Formula  Space group  System  Functional  Remark  Result  measured
tetragonal TiTaCu  P4/nmm, No. 129  P = 6 GPa  HISS  -  density of electronic states g(E) within roughly 0.2 eV on either side of the Fermi level 0.739 states/eV per atom  -
tetragonal AgFeSe2  I-42d, No. 122  at the lattice parameters of AgFeS2  HISS  without LO-TO splitting  maximum zone-center phonon frequency (no LO-TO splitting) 321 1/cm  -
hexagonal W2AlC  P6_3/mmc, No. 194  biaxially strained by -0.75% in the (10-10) plane  mBEEF  -  density of electronic states g(E) within roughly 0.2 eV on either side of the Fermi level 0.556 states/eV per atom; energy difference ΔE with respect to the unstrained lattice 1.912 meV per atom; half-trace of the in-plane stress tensor (compression negative) -3.350 GPa  -
B2 NiMn  Pm-3m  +1.6% uniaxial strain along [110]  HSE06  -  calculated energy gap 0.0 eV  unstrained NiMn (L1_0, P4/mmm): band gap = 0 eV (a metal, no gap)
hexagonal Sc3Y2GaN6  P-6m2, No. 187  -  PBEsol  -  ΔEf -1.5 eV per atom  -
TiOsIrAl  F-43m  -  HSE06  -  calculated energy gap 0.9 eV  -
monoclinic CaLuLiS3  C2/m, No. 12  -  PET-MAD-S 1.6 (machine-learned potential)  -  lowest ω_opt(Γ) (< 0 if imaginary) 73.56 1/cm  -
Na2LiInBr2Cl4  P1  +1.6% uniaxial strain along [100], other dimensions held  TASK  -  calculated energy gap 4.8 eV  -
monoclinic AgZnScSe3  Cm, No. 8  -  HSE06  -  ΔEf -1.0 eV per atom  -
orthorhombic Zr2TaNbGe2  Immm, No. 71  -  HSE06  -  volume 19 Å^3/atom  -
tetragonal Zn3MoN4  I-42m, No. 121  -  HSE06  -  calculated Eg (direct) 3.032 eV  -
Nb4MoWC2N4  Cm  -  LDA  -  ΔEf -1.1 eV per atom  -
rhombohedral LaLiSTe  R-3m, No. 166  -  HSE12s  -  volume 28 Å^3/atom  -
rhombohedral Rh2Cu3  R-3m, No. 166  under biaxial strain of +1.5% in the (0001) plane, other dimensions fixed  HSE03  -  density of electronic states g(E) within roughly 0.2 eV on either side of the Fermi level 0.674 states/eV per atom; energy difference ΔE with respect to the unstrained lattice 7.358 meV per atom; half-trace of the in-plane stress tensor (compression negative) 5.834 GPa  -
ZrScV10  C2/m  -  HSE06  doubtful: it includes the strain energy of another functional's geometry  ΔEf 0.2 eV per atom  -
rhombohedral CdHg4SeTe4  R3m, No. 160  biaxially strained by +1.5% in the (11-20) plane  r2SCAN  -  out-of-plane strain normal to (11-20) -1.390 %  -